Calculated properties

optB88-vdW//rev-vdW-DF2 predicts that CH3NHCH adsorbed on Al/Co-terminated CoAl(110) (remark: the same calculation in rev-vdW-DF2 missed its lab check; some starts fell apart, so it may be short-lived) has a formation energy E$_f$ with respect to gaseous CH$_4$, NH$_3$ and H$_2$ of 1.62 eV.
r2SCAN meta-GGA predicts that the chlorine-on-oxygen substitutional defect in amorphous indium-gallium-zinc oxide (In:Ga:Zn molar ratio of 2:2:1) (at an O site with original bond lengths of 1.82 and 1.86 Å (Ga–O) and 1.95 Å (Zn–O), E$_F$ at the CBM, relative to ½Cl$_2$ and ½O$_2$) (remark: a learned potential made the glass; not checked against measurements; one site in one model) has a formation energy of the defect in the +1 charge state of 1.81 eV.
r²SCAN+rVV10//rev-vdW-DF2 gives Ti(cyclo[CCHCHCHCH])Cp adsorbed on N/Ti-terminated TiN(100) (remark: the same calculation in rev-vdW-DF2 missed its lab check) an energy of formation from Ti(s), CH$_4$(g) and H$_2$(g) of 10.69 eV.
HISS predicts that F interstitial in 1:1:4 (In:Ga:Zn) amorphous In-Ga-Zn oxide (site where it relaxes to a fluoride ion in the -1 charge state, d(F–Ga) = 2.00 Å, d(F–Zn) = 2.14, 2.50 Å, E$_F$ = E$_C$, μ_F = ½E(F$_2$)) (remark: a learned potential made the glass; not checked against measurements; one site in one model) has a formation energy of the defect in the -1 charge state of -3.74 eV.
DD-PBE0 gives substitutional N on the O site in amorphous Ga-Zn-O (Ga:Zn = 1:2) (O site, original bond lengths 1.89 Å (Ga) and 1.96, 2.01, 2.02 Å (Zn), Fermi energy at the CBM, relative to ½N$_2$ and ½O$_2$) (remark: a learned potential made the glass; not checked against measurements, and a related check on crystals missed; a single hole may be bound too weakly; one site in one model) a formation energy of the defect in the 0 charge state of 4.76 eV.
HSE06 hybrid DFT predicts that an O vacancy near the interface of amorphous HfO2 on amorphous InGaZn4O7 (5.4 Å into the amorphous HfO2 from interface 1, at a site bonded to 3 Hf, Fermi level at the VBM of amorphous InGaZn4O7, against O2 molecules) (remark: one site in one model; not checked against measurements) has a formation energy, charge state +1 of 3.31 eV and a formation energy, charge state 0 of 6.83 eV.
HSE06 hybrid DFT gives interstitial O$_2$ in amorphous In-Ga-O (In:Ga = 1:2) (next to a cavity, relaxed structure at charge 0: triplet O$_2$ bound to In through one O at 2.61 Å, second O not metal-bound, E$_F$ at CBM, vs. O$_2$(g)) (remark: a learned potential made the glass; not checked against measurements, and a related check on crystals missed; without dispersion; one site in one model) a formation energy of the defect in the 0 charge state of 0.99 eV, a formation energy of the defect in the -1 charge state of 0.21 eV and a formation energy of the defect in the -2 charge state of -0.38 eV.
DD-PBE0 predicts that N_O in a-InGaZnO$_4$ (where the host O had bonds of 1.83 Å to Ga and 1.93 and 1.96 Å to Zn, Fermi level at the bottom of the conduction band, with respect to 1/2 N$_2$ and 1/2 O$_2$) (remark: a learned potential made the glass; not checked against measurements, and a related check on crystals missed; a single hole may be bound too weakly; one site in one model) has a formation energy of the defect in the 0 charge state of 4.36 eV.
rev-vdW-DF2 predicts that adsorbed SiH$_2$Cl on tetragonal MoSi$_2$(112) (Si termination, 12.1 O/nm² preadsorbed) (lateral cell area: 1.24 nm²) (remark: this method missed its lab check on clean surfaces; the surface itself rearranges; the layer has a lower arrangement that the search missed; may include a further rebuilding of the surface) has a formation energy E$_f$ with respect to gaseous SiH$_4$, HCl and H$_2$ of -1.11 eV.
HISS gives O vacancy near the amorphous HfO$_2$/amorphous InGaZnO$_4$ interface (with the Fermi level at the a-InGaZnO$_4$ VBM and O$_2$ molecules as reference state, 6.4 Å into a-InGaZnO$_4$ from interface 1, bonds to 1 gallium, 2 indium and 1 zinc) (remark: one site in one model; the defect moves or rebonds away from this site; not converged with the cell's size; a lower structure may be missing; not checked against measurements) a formation energy, charge state +2 of -3.26 eV.
rev-vdW-DF2 predicts that cyclo[C(CHCH3)CHCHCHCHCH] adsorbed on Mo(110) (remark: this method missed its lab check) has an E$_f$ (vs. CH$_4$(g), H$_2$(g)) of 4.85 eV.
r²SCAN+rVV10//rev-vdW-DF2 predicts that CH$_2$NC on the (110) surface of tungsten (remark: the same calculation in rev-vdW-DF2 missed its lab check) has a formation energy E$_f$ with respect to gaseous CH$_4$, NH$_3$ and H$_2$ of 1.89 eV.
HISS predicts that N on O's site in amorphous Ga-Zn oxide (Ga:Zn = 5:1) (at an O site originally bonded to Ga at 1.81 Å, Ga at 1.87 Å, Ga at 1.96 Å, Fermi level at the conduction band minimum, against ½N2 and ½O2) (remark: a learned potential made the glass; not checked against measurements, and a related check on crystals missed; a single hole may be bound too weakly; one site in one model) has a formation energy of the defect in the 0 charge state of 4.83 eV.
HISS gives interstitial-type O defect near the boundary of non-crystalline Al$_2$O$_3$ on non-crystalline InGaZn$_4$O$_7$ (z = 5.4 Å into a-Al$_2$O$_3$ (z = 0 at interface 2), nearest bonded atoms 1 O at q = +2 and 4 Al at q = -2, ε$_F$ = ε$_{VBM}$ of a-InGaZn$_4$O$_7$, μ set by molecular O$_2$) (remark: one site in one model; the defect moves or rebonds away from this site; not checked against measurements) a formation energy, charge state 0 of 0.73 eV.
rev-vdW-DF2 gives Ir(C$_2$H$_4$)F$_5$ on the (111) surface of iridium (remark: this method missed its lab check) a formation energy taking Ir(s), CH$_4$(g), HF(g) and H$_2$(g) as the reference states of 3.91 eV.
DD-PBE0 gives oxygen interstitial defect in a-In-Ga-O, In/Ga = 1/1 (at a site where it rests at charge 0 as a peroxide ion, with O bonded to Ga at 1.89 Å, In at 2.21 Å, and O bonded to In at 2.15 Å, Ga at 2.27 Å, In at 2.37 Å, Fermi level at the conduction band minimum, against ½O2) (remark: a learned potential made the glass; not checked against measurements, and a related check on crystals missed; one site in one model) a formation energy of the defect in the 0 charge state of 1.39 eV and a formation energy of the defect in the -2 charge state of -1.29 eV.